[PBEsol] lead(II) selenite, 2D form, under an in-plane biaxial strain of +3%: orientationally averaged effective hole mass (harmonic average) = 2.601 m_0, strain-induced change in total energy = 5.446 meV/atom, avg. in-plane σ2D (tension > 0) = 0.713 N/m
[PBE] Cd3ZnS2Se2 (Pm), -0.75% uniaxial strain along [010]: orientationally averaged effective hole mass (harmonic average) = 0.241 m_0, strain-induced change in total energy = 0.283 meV/atom, σ_uniaxial (tensile > 0) = -0.363 GPa
[PBE] HfSi5N8 (Pm, no. 6): orientationally averaged effective hole mass (harmonic average) = 1.123 m_0
[r2SCAN] Cu2InAlO4 (C2/m), -1% biaxial strain in the (001) plane (remark: doubtful): orientationally averaged effective hole mass (harmonic average) = 2.985 m_0
[r2SCAN+rVV10+SOC] PbSb2O6 (P-31m), +0.8% biaxial strain in the (10-10) plane: orientationally averaged effective hole mass (harmonic average) = 0.669 m_0, strain-induced change in total energy = 0.972 meV/atom, mean in-plane normal stress in the tension-positive convention = 1.336 GPa
[WC] Ca2TiSnO6 (P4mm, no. 99) (remark: doubtful): orientationally averaged effective hole mass (harmonic average) = 1.572 m_0
[PBE] ordered W0.5Mo0.5S2 (P-6m2, no. 187), +2% uniaxial strain parallel to [11-20]: orientationally averaged effective hole mass (harmonic average) = 0.639 m_0
[r2SCAN] lanthanum scandium oxide (P3m1, no. 156), 4.5 GPa (remark: doubtful): orientationally averaged effective hole mass (harmonic average) = 2.094 m_0